Simulation summary

With Meep, on r²SCAN, we obtain for YBi7Ti6O24 (space group #1) (gap: own, wavelength: 633, pitch: 285, height: 316) an efficiency η of a metalens zone (λ = 633 nm) of 66 %.
Calculations on Cd3Ga2Si2As4S4 (space group #81) with Meep, on r²SCAN with the gap of HSE06 yield an efficiency η of a metalens zone (λ = 633 nm) of 79 %.
With Meep, on r²SCAN with the gap of HSE06, we obtain for Pb2TiSnO6 (space group #146) an efficiency η of a metalens zone (λ = 633 nm) of 58 %.
Calculations on MgHfN2 (space group I41/amd) with Meep, on r²SCAN with the gap of HSE06 yield an efficiency η of a metalens zone (λ = 633 nm) of 73 %.
Calculations on rhombohedral boron monosulfide with Meep, on r²SCAN+rVV10 with the gap of HSE06 yield an efficiency η of a metalens zone (λ = 633 nm) of 56 %.